compound; symmetry; case; functional; remark; result; measured
orthorhombic Al2Mn3Re; Amm2; -; PBEsol; doubtful: it relaxed to a cell whose proportions differ from the given one's by over 8%; formation energy -0.26 eV atom⁻¹; -
Pb2HgS3; C2/m; (001) surface, 12.0 Å film; PBEsol; -; γ_surf 0.22 J/m2; -
tetragonal AlO8ScV2; I-4m2; -; SCAN; doubtful: it includes the strain energy of another functional's geometry; mixing energy relative to ScVO4 and AlVO4 in the I41/amd structure 76.97 meV/atom; -
monoclinic Ge3O8Sn; C2; Bi_Ge (site 2 of 2), on 1 of 6 sublattice sites; BLYP; -; "cell spin magnetic moment 1.001 Bohr magnetons; highest spin moment of any atom 0.244 Bohr magnetons"; -
La6In2N; Fm-3m; (111) surface, 17.5 Å film; HISS; -; calculated VBM–CBM gap 0.00 eV; -
hexagonal InPd; P6/mmm; -; HSE06; -; DOS near EF (about ±0.4 eV) 0.346 states/eV per atom; -
hexagonal CaMg3(10-10) surface; P6_3/mmc; t_film = 11.7 Å; r2SCAN+D4; doubtful: it includes the strain energy of another functional's geometry; γ_surf 0.65 J/m2; -
orthorhombic HfO4Zn2; Imma; Va_O (q = 0) (next to 2 Hf and 2 Zn), 28-atom simulation cell; r2SCAN; -; "average outward displacement of the defect's nearest neighbors -0.195 Å; greatest distance moved by any host atom 1.073 Å"; -
Zr8MoWGe6; I-42m; -; r2SCAN; -; "D_calc 8.126 g cm⁻³; average nearest-neighbor distance 2.732 Å; lattice parameter a 10.55 Å; unit-cell parameter c 5.310 Å; mean Mo–neighbor distance (6 nearest neighbors) 2.664 Å; mean W–neighbor distance (6 nearest neighbors) 2.663 Å"; -
tetragonal AuCu4(110) surface; I4/m; t_film = 8.3 Å; PBEsol; -; γ_surf 1.80 J/m2; Cu0.8Au0.2 (alloy): mean surface energy 1.16 J/m² (1123 K)
BaSb₂B₂O₇; R32; substitutional Zn on the B site, 1 of 6 replaced; r2SCAN; -; "unit-cell parameter c 22.57 Å; average bond length at the dopant site (4 nearest neighbors) 1.927 Å; lattice volume change on a per-atom basis 2.519 %"; -
cubic Hf3Mn4Ru4Ti4Zr; P-43m; -; PBEsol; -; "mixing energy relative to ZrTiMnRu and HfTiMnRu in the F-43m structure 0.209 meV/atom; G_Hill 84.30 GPa; Hill-averaged Young's modulus 221.5 GPa; maximum phonon frequency at Γ (simulation cell) 283.3 cm-1; Poisson's ratio from the Hill-averaged bulk and shear moduli 0.314; aggregate compressional wave velocity VP 5.530 km/s"; -
rhombohedral CHf6N5; R-3; Va_C (q = 0), 48-atom simulation cell; PBEsol; -; DOS near EF (about ±0.4 eV) 0.262 states/eV per atom; -
orthorhombic gold(I,III) chloride; Cmce; -; HSE06+D3(BJ); -; calculated VBM–CBM gap 0.00 eV; -
pyrite-type PbO2; Pa-3; (110) surface, 3.8 Å film; HSE06; -; ionization potential 8.29 eV; -
monoclinic indium sulfide; Cc; -; r2SCAN; -; "D_calc 4.107 g cm⁻³; average nearest-neighbor distance 2.461 Å; lattice parameter a 12.15 Å; unit-cell parameter b 7.004 Å; unit-cell parameter c 7.409 Å; β angle of the conventional unit cell 123.3 deg"; In2S3 (I41/amd): density 4.63 g/cm³
orthorhombic Ba2Cu2OS3; Fmmm; -; SevenNet-0 (machine-learned potential); -; "G_Hill 22.91 GPa; Hill-averaged Young's modulus 59.76 GPa; maximum phonon frequency at Γ (simulation cell) 431.0 cm-1; Poisson's ratio from the Hill-averaged bulk and shear moduli 0.304; aggregate compressional wave velocity VP 4.146 km/s; transverse elastic wave velocity in the polycrystal 2.200 km/s"; -
Ba4AgIn; P4/mmm; -; rev-vdW-DF2; -; DOS near EF (about ±0.2 eV) 1.152 states/eV per atom; -
hexagonal FeGa2Zr6; P-62m; Pb_Ga, on 1 of 6 sublattice sites; OFR2; doubtful: it includes the strain energy of another functional's geometry; substitution energy E_sub 0.53 eV; -
orthorhombic Hf5Ru6Ta; Immm; Va_Hf (q = 0) (site 3 of 3), 24-atom cell, chemical potentials of the pure elements; MS0; doubtful: it includes the strain energy of another functional's geometry; E_form 3.61 eV; -
NiRu7Si12; C222; -; r2SCAN; doubtful: the cell and its end members may not have kept one structure; mixing energy relative to Ru2Si3 and Ni2Si3 in the P-4c2 structure 28.57 meV/atom; -
Ga2TaSbO8; Cmmm; neutral Ga vacancy, 24-atom cell; LDA; -; "cell spin magnetic moment 2.993 Bohr magnetons; highest spin moment of any atom 0.576 Bohr magnetons"; -
hexagonal TaZn3(0001) surface; P6_3/mmc; t_film = 15.5 Å; vdW-DF3-opt1; -; vacuum work function 4.45 eV; -
monoclinic NbO4V; C2/m; -; PBEsol; -; average volume per atom 12.4 Å³ per atom; -